Simulation summary

surface reaction CH$_3$OH(ads) + Br(ads) → CH$_3$O(ads) + HBr(ads) on Mo(321) bearing 6.3 preadsorbed Br per nm², slab cell with a surface area of 1.11 nm² by optB88-vdW//rev-vdW-DF2 (remark: the same calculation in rev-vdW-DF2 missed its lab check on clean surfaces' barriers) => activation energy relative to the separately adsorbed reactants 0.74 eV, reverse activation energy relative to the separately adsorbed products 0.12 eV
surface step Ir(chd)* + O* → Ir(cyclo[CH$_2$CHCHCHCHCH])* + OH* on the Ir(100) surface, chd: 1,3-cyclohexadiene by r2SCAN+rVV10//rev-vdW-DF2 (remark: the same calculation in rev-vdW-DF2 missed its lab check) => activation energy relative to the separately adsorbed reactants 0.90 eV
the reaction NH3* + F* → NH2* + HF* on Ni/Si-terminated NiSi(010) (axes b < a < c) by rev-vdW-DF2 (remark: this method missed its lab check) => activation energy relative to the separately adsorbed reactants 1.66 eV
reaction Co(EtCp)2* + H* → Co(EtCp)* + EtCpH* on Co(0001), EtCpH: 1-ethylcyclopentadiene by r2SCAN+rVV10//rev-vdW-DF2 (remark: the same calculation in rev-vdW-DF2 missed its lab check; its magnetic state may differ from rev-vdW-DF2's; the path may rise further; an H atom lies under the surface at this top, so a lower path may exist; only an estimate, as no saddle converged) => activation energy relative to the separately adsorbed reactants 1.41 eV
reaction Ru(C6H6)(tmm)* + O* → Ru(cyclo[CCHCHCHCHCH])(tmm)* + OH* on Ru(0001) precovered with 10.1 O per nm², 1.59 nm² cell, tmm: trimethylenemethane by optB88-vdW//rev-vdW-DF2 (remark: the same calculation in rev-vdW-DF2 missed its lab check on clean surfaces' barriers; only an estimate, as no saddle converged) => activation energy relative to the separately adsorbed reactants 1.24 eV
RhCl(PF₃)₂* + B* -> Rh(PF₃)₂* + BCl* on Rh (100) by r2SCAN+rVV10//rev-vdW-DF2 (remark: the same calculation in rev-vdW-DF2 missed its lab check; a bond is so stretched that an adsorbate may be little more than its pieces; the barrier may be far too high, as the path may not begin at the reactant's lowest pose) => activation energy relative to the separately adsorbed reactants 1.17 eV
the reaction ZrCp2Cl2* + AlH2* → ZrCp2Cl* + AlH2Cl* on Al-terminated D023-ZrAl3(110) by rev-vdW-DF2 (remark: this method missed its lab check; the path may rise further; only an estimate, as no saddle converged) => activation energy relative to the separately adsorbed reactants 0.20 eV
reaction Hf(N(CH3)2)3(Cp)* + H* → Hf(N(CH3)2)3* + CpH* on Si-terminated HfSi(210) (axes b < c < a) by r2SCAN+rVV10//rev-vdW-DF2 (remark: the same calculation in rev-vdW-DF2 missed its lab check; the path may rise further; only an estimate, as no saddle converged) => activation energy relative to the separately adsorbed reactants 0.56 eV
the reaction H2* + Cl* → HCl* + H* on Si-terminated CoSi2(111) precovered with 9.9 Cl per nm², 1.12 nm² cell by r2SCAN+rVV10//rev-vdW-DF2 (remark: the same calculation in rev-vdW-DF2 missed its lab check on clean surfaces' barriers; the surface itself rearranges; the layer rearranges into a lower form than its reference; the layer has a lower arrangement that the search missed; the barrier may be too high, as the path starts above the reactants' lowest state; may include a further rebuilding of the surface) => activation energy relative to the separately adsorbed reactants 1.88 eV, reverse activation energy relative to the separately adsorbed products 2.09 eV
the reaction TaCp(NH)* + H* → Ta(NH)* + CpH* on N-terminated ε-TaN(10-11) by optB88-vdW//rev-vdW-DF2 (remark: the same calculation in rev-vdW-DF2 missed its lab check; the saddle has no imaginary mode on a rigid slab; the surface itself rearranges; the saddle is only one stage's, and another may be higher; DFT didn't follow the whole path; the saddle is mainly another motion than the bond's breaking) => activation energy relative to the separately adsorbed reactants 3.66 eV
reaction of PtF* with H* forming Pt* and HF* on Pt(111) by RPBE//rev-vdW-DF2 (remark: the saddle is only one stage's, and another may be higher; DFT didn't follow the whole path) => activation energy relative to the separately adsorbed reactants 0.60 eV
reaction Cu(iPr-amd)* + H* → Cu* + HiPr-amd* on Al/Cu-terminated θ-CuAl2(101), HiPr-amd: N,N'-diisopropylacetamidine, iPr-amd: N,N'-diisopropylacetamidinate by optB88-vdW//rev-vdW-DF2 (remark: the same calculation in rev-vdW-DF2 missed its lab check) => activation energy relative to the separately adsorbed reactants 1.45 eV